Within DFT (r2SCAN), Si-terminated CaF2-type CoSi$_2$(111) with a single C atom adsorbed per surface supercell (slab cut with (Co) as the second layer, 0.77 Å beneath the top one, surface area per cell 147 Å²) is found to have an average Co-C bonding distance, added atoms to substrate atoms of 1.81 angstrom and an average Si-C bonding distance, added atoms to substrate atoms of 1.84 angstrom. An O atom (bonded to 1 In and 3 Zn at 1.95 to 2.09 Å) in amorphous indium gallium zinc oxide with an atomic ratio of In:Ga:Zn = 3:1:2 (defect-free quenched configuration #2) was studied in LAK on r2SCAN geometries (remark: such values missed their lab check; a learned potential made the glass), where its ¹⁷O quadrupole coupling C_Q (eQV_zz/h) equals 3.09 MHz. the SO$_2$Br + Br channel of gas-phase SO$_2$Br$_2$ dissociation was studied in B2GP-PLYP-D3(BJ)//ωB97X-D3(BJ) (remark: not checked against measurements), where its dissociation energy at 0 K equals 1.77 eV. Al-substituted polar orthorhombic ZrO$_2$ with Al on 6.25% of cation sites and 1.56% of the O sites vacant to compensate it (zero stress, single Zr$_{30}$Al$_2$O$_{63}$ SQS, single domain, axis 1 ∥ long axis, axis 3 ∥ P (fluorite reference)) was studied in r2SCAN+rVV10 (remark: functionals disagree widely), where its clamped-ion contribution to the piezoelectric constant e33 equals 0.56 C m⁻² and its internal-strain part of the piezoelectric stress constant e33 equals -1.97 C m⁻². A Zn atom (in C2H5Zn; bonded to C, and to 2 O of the surface) of the adsorbed product of the step O-H* + ZnEt2 → O-ZnEt* + C2H6 on non-crystalline InGaZnO$_4$ carrying 6.9 OH per nm² of surface (surface coverage 0.86 nm⁻²) was studied in r2SCAN+rVV10 (remark: one small patch, and a learned potential made the glass; the surface is metastable, as it has a lower form; the product may have lower forms), where its bond distance R(Zn–C) equals 1.93 angstrom, its shortest adsorbate–surface Zn–O distance equals 1.87 angstrom, its Zn-O bond length to surface (max) equals 2.12 angstrom and its height above the topmost non-hydrogen atom of the adsorbate-free surface equals 1.0 angstrom. An O atom (bonded to 1 Ga and 3 Zn; 3.53 Å from the defect) at an O vacancy (charge 0; the missing O was bonded to 4 Zn; nearest metals Zn at 1.7 Å, Zn at 1.8 Å, Zn at 2.0 Å, Zn at 2.1 Å and Zn at 2.8 Å) in amorphous In-Ga-Zn oxide (In:Ga:Zn = 1:1:4) was studied in DFT (r2SCAN) (remark: not checked against measurements; a learned potential made the glass; with the core hole its sign may differ), where its O 1s binding energy shift in the initial-state approximation, relative to the O mean in the pristine film equals -0.25 eV and its defect-induced initial-state shift in the O 1s binding energy of the same atom equals -0.02 eV. the SiF$_3$-NH$_2$ + H$_3$O⁺ acid hydrolysis reaction in water (Si–N cleavage, silicon nitride cluster model) (1 M etchant, 3 more waters treated explicitly, associative channel) was studied in r2SCAN-D4/SMD//B3LYP-D4 (remark: this method missed its lab check; a structure keeps a stray imaginary mode; probably too high, as the hydronium must stay beside the bond), where its G$_{rel}$ of the 3rd TS (H transfer, T = 25 °C, zero at separated reactants) equals -23.0 kJ mol⁻¹. Within r2SCAN ΔSCF on r2SCAN+rVV10 geometries, a C atom (in C4H11OSi; bonded to 2 H, O and C) of reacted SiMe3(OEt) (split into C4H11OSi (on Ru) and CH3 (on Ru)) on clean (0001) surface of ruthenium (surface coverage 0.99 nm⁻²) (remark: its lab check passed, but had no case like this; other products may be lower) is found to have an E$_B$(C 1s) (E$_F$ = 0, calibrated to one experimental line) of 285.72 eV.